Simulation summary

According to PBEsol (partly with r²SCAN force constants) + T-matrix and Boltzmann transport, a Pt dopant on a C site in 3C-silicon carbide (defect charge +1, spin moment 1 μ$_B$, phonon-electron scattering not included) (remark: the same calculation in r2SCAN missed its lab check on dopants that give free carriers; the defect's scattering is probably a little low; leaves out scattering by the defect's spin or reorientation; from a small supercell, whose images affect the defect strongly; rough, as it relaxed to another structure than r2SCAN's; that move may be an artifact of one k-point; rough, as its distortion may be an artifact of one k-point) has a threshold defect concentration (10% decrease in lattice thermal conductivity κ$_{lat}$, 300 K) of 2.3e+18 cm^-3 and a threshold defect concentration (50% decrease in lattice thermal conductivity κ$_{lat}$, 300 K) of 3.4e+19 cm^-3.